Calculations on La₃GaO (P4/mmm, No. 123) with SCAN+rVV10 yield a density of states within about 0.2 eV of the Fermi level of 0.866 states/eV per atom.